Computed values

| Compound | Symmetry | Case | expt. | Theory | Result |
|---|---|---|---|---|---|
| 2H-MoTe2 | P63/mmc | - | a = 3.52, c = 13.97 Å (hexagonal), density 7.78 g/cm³ (hexagonal, powder, theoretical density from lattice constants) | r²SCAN+rVV10 | lattice constant a 3.546 Å; lattice constant c 14.21 Å; density 7.538 g/cm³; mean distance to the nearest neighbour 2.724 Å; shortest distance from Mo to its first shell of neighbours 2.724 Å; longest distance from Mo to its first shell of neighbours 2.724 Å |
| Lu3ScS3O4 | Amm2, orthorhombic | - | - | r2SCAN meta-GGA | lattice constant a 8.010 Å; lattice constant b 3.636 Å; lattice constant c 11.65 Å; density 7.142 g/cm³; mean distance to the nearest neighbour 2.199 Å |
| spinel CdIn2O4 | Fd-3m | -2.4% biaxial strain in the (111) plane | unstrained CdIn2O4 (spinel, Fd-3m): a = 9.167 Å, density 6.92 g/cm³ (powder) | HSE06 hybrid DFT | lattice constant a 9.109 Å; density 7.147 g/cm³; mean distance to the nearest neighbour 2.164 Å; shortest distance from Cd to its first shell of neighbours 2.171 Å; longest distance from Cd to its first shell of neighbours 2.190 Å; strain normal to the (111) plane 2.075 % |
| Tl2HSeBr | P2_1/m, monoclinic | -1.2% biaxial strain parallel to (001) | - | r2SCAN meta-GGA | lattice constant a 6.516 Å; lattice constant b 4.776 Å; lattice constant c 9.495 Å; density 6.734 g/cm³; mean distance to the nearest neighbour 2.450 Å; shortest distance from Br to its first shell of neighbours 3.086 Å |